DFT results

LAK on r2SCAN geometries predicts that an O atom (bonded to 2 Ga and 1 Zn; 3.81 Å from the defect) at an O vacancy (charge +2; the missing O was bonded to 1 Ga and 2 Zn; nearest metals Zn at 2.2 Å, Ga at 2.3 Å, Zn at 2.5 Å, Zn at 3.1 Å and Ga at 3.7 Å) in a-InGaZnO₄ at a low density of 5.53 g/cm³ (remark: such values missed their lab check; a learned potential made the glass) has a C_Q(¹⁷O) of 4.80 MHz.
ωB97X-D3(BJ) gives gaseous Al(PH3)⁻ (triplet, anion of: (phosphine)aluminium) a distance between the aluminum and phosphorus atoms of 2.461 Å.
rev-vdW-DF2 predicts that the PtS₂(1L)/Ga₂S₃(1L) stack (polar Ga₂S₃, α-In₂Se₃ prototype) (1×1 on 1×1 cells, the polar layer strained to fit, the polar layer's dipole away from PtS2, which lies on its sixfold side) (remark: not checked against measurements) has a valence band discontinuity (Ev of PtS₂ minus Ev of the polar layer) of 0.609 eV, an E_VBM(PtS₂) − E_vac(below the polar layer) of -4.794 eV, a CBM of PtS₂ relative to the CBM of the polar layer of 0.483 eV and a PtS₂ CB edge vs. vacuum below the polar layer of -3.197 eV.
rev-vdW-DF2//r2SCAN+rVV10 predicts that the reaction Hf(NMe2)4 → C8H23HfN4* + H* (by C-H scission; Hf(NMe2)4 = tetrakis(dimethylamido)hafnium) at a full inhibitor layer of pyridine (bound by pyridine → C5H4N* + ½ H2; 4.7 per nm²) on bare Cu(111) surface (1.48 nm² cell) (remark: not checked against measurements; a product has no bond to the surface, and might desorb; the inhibitors move aside, over an unknown barrier) has a reaction energy from the separated reactants to the adsorbed products of 1.63 eV.